Calculated properties

- In3AlN2P2 in #8: r2SCAN cell volume per atom 18.9 Å^3/atom
- BaMg8As6 in #148: PBEsol cell volume per atom 23.0 Å^3/atom
- CdHgS2 in #156, ε_biax = -1.2% in the (0001) plane: LDA cell volume per atom 23.9 Å^3/atom
- Ti2InGa in #123: WC cell volume per atom 17.0 Å^3/atom
- Ru3Si in P4/mmm: MACE-MPA-0 (machine-learned potential) cell volume per atom 13.2 Å^3/atom
- WGa2 in #63: r2SCAN cell volume per atom 15.1 Å^3/atom
- NaAgTe in #67: LDA cell volume per atom 28.3 Å^3/atom
- Y2AsN in #123, under an applied pressure of 2.5 GPa: HSE12 cell volume per atom 19.3 Å^3/atom
- CrFeCoGaC in Pmmm: r2SCAN cell volume per atom 11.0 Å^3/atom
- CrMoNi8 in P4/m: BEEF-vdW cell volume per atom 11.4 Å^3/atom
- Rb2NaAsCl6 in #225: PET-OMat-S+D3(BJ) (machine-learned potential) cell volume per atom 28.0 Å^3/atom
- Mn3MoS8 in R-3m: r2SCAN+rVV10 cell volume per atom 19.0 Å^3/atom
- Cd4BeSeTe4 in #160: r2SCAN cell volume per atom 31.4 Å^3/atom
- CuIn3Sb2Te2 in #115: rev-vdW-DF2 cell volume per atom 34.1 Å^3/atom
- GaAl3N3Bi in #156: BEEF-vdW cell volume per atom 15.5 Å^3/atom
- MnFe2Al in Fm-3m: PET-OMat-S (machine-learned potential) (remark: not the ground state) cell volume per atom 11.5 Å^3/atom